Calculated properties

compound & case & functional & remark & transition-state destabilization relative to the clean surface, both energies referenced to the gas (positive = less stable) [eV] \\
\hline
loss of one O atom from adsorbed MoOCl to the Mo(110) surface, leaving MoCl* and O*, at an oxygen precoverage of 10.7 atoms per nm² & supercell area of 1.12 nm² & r2SCAN+rVV10//rev-vdW-DF2 & the same calculation in rev-vdW-DF2 missed its lab check on clean surfaces' barriers; the layer has a lower arrangement that the search missed; the barrier may be too high, as the path starts above the reactants' lowest state; the saddle has no imaginary mode on a rigid slab; the layer rearranges into a higher form than its reference, and a lower one may exist & 2.31 \\
reaction Ru(acac)3* → Ru(acac)2* + acac* on Ru(0001) precovered with 1.3 acac per nm² & 1.59 nm² cell, acac: acetylacetonate & RPBE//rev-vdW-DF2 & the barrier may be too high, as the path starts above the reactants' lowest state; DFT didn't follow the whole path; the clean surface's value is doubtful & 1.67 \\
surface reaction H$_2$(ad) → 2 H(ad) on Ir(111) with coadsorbed CH$_2$CHCH$_2$ (1.9 nm⁻²) & supercell area of 1.03 nm² & optB88-vdW//rev-vdW-DF2 & the same calculation in rev-vdW-DF2 missed its lab check on clean surfaces' barriers; the saddle is mainly another motion than the bond's breaking; the clean surface's value is doubtful & 0.06 \\
reaction Cu(hfac)2* → Cu(CF3C(O)CC(CF3)O)(hfac)* + H* on Al-terminated θ-CuAl2(001) precovered with 3.8 C2H5 per nm² & 1.83 nm² cell, hfac: hexafluoroacetylacetonate & optB88-vdW//rev-vdW-DF2 & the same calculation in rev-vdW-DF2 missed its lab check on clean surfaces' barriers; the barrier may be too high, as the path starts above the reactants' lowest state; the layer rearranges into a higher form than its reference, and a lower one may exist; it binds differently on the clean surface & 2.03 \\
surface reaction AlH(CH$_3$)$_2$(ads) → Al(CH$_3$)$_2$(ads) + H(ads) on Al/Ni-terminated NiAl(110) initially covered with CO at 8.5 per nm² & supercell area of 0.94 nm² & RPBE//rev-vdW-DF2 & it binds differently on the clean surface & 1.72 \\
HCOOH* → COOH* + H* on Rh(111) already carrying 3.0 × 10¹⁴ CH$_2$CHCH$_2$/cm² & supercell area of 1.01 nm² & r2SCAN+rVV10//rev-vdW-DF2 & the same calculation in rev-vdW-DF2 missed its lab check on clean surfaces' barriers; the slab's lower magnetic state isn't used; the clean surface's value is doubtful & -0.03 \\
MoCl* → Mo* + Cl* on Si-terminated tetragonal MoSi$_2$(112) with 12.1 preadsorbed O atoms per nm² & supercell area of 1.24 nm² & optB88-vdW//rev-vdW-DF2 & the same calculation in rev-vdW-DF2 missed its lab check on clean surfaces' barriers; the layer has a lower arrangement that the search missed; the saddle has no imaginary mode on a rigid slab; the surface itself rearranges; the layer rearranges into a higher form than its reference, and a lower one may exist; may include a further rebuilding of the surface & 1.12 \\
SiH$_4$* → SiH$_3$* + H* on Si-terminated CoSi$_2$(111) with 16.1 Si/nm² preadsorbed & supercell area of 1.12 nm² & r2SCAN+rVV10//rev-vdW-DF2 & the same calculation in rev-vdW-DF2 missed its lab check on clean surfaces' barriers; the clean surface's value is doubtful; it binds differently on the clean surface & 0.90 \\
SiCl$_4$* → SiCl$_3$* + Cl* on Si-terminated C54-TiSi$_2$(111) (8.8 preadsorbed Si/nm²) & supercell area of 1.36 nm² & RPBE//rev-vdW-DF2 & DFT didn't follow the whole path; it binds differently on the clean surface & 0.12 \\
reaction SiH4* → SiH3* + H* on Ni-terminated δ-Ni2Si(100) (axes b < a < c) precovered with 1.9 (EtCp) per nm² & supercell area of 1.57 nm² & RPBE//rev-vdW-DF2 & the clean surface's cell may differ in width; the top lies below the separated reactants or products & 0.60 \\
the reaction Co(PF3)* → Co* + PF3* on Co/Si-terminated CoSi(100) precovered with 15.4 Si per nm² & 1.17 nm² cell & rev-vdW-DF2 & this method missed its lab check on clean surfaces' barriers; the barrier may be too high, as the path starts above the reactants' lowest state; the surface itself rearranges & -0.78 \\
reaction NiCp2* → Ni(Cp)* + (Cp)* on Ni/Si-terminated NiSi(111) precovered with 1.9 (Cp) per nm² & supercell area of 1.54 nm² & optB88-vdW//rev-vdW-DF2 & the same calculation in rev-vdW-DF2 missed its lab check on clean surfaces' barriers; DFT didn't follow the whole path; the clean surface's value is doubtful & 0.23 \\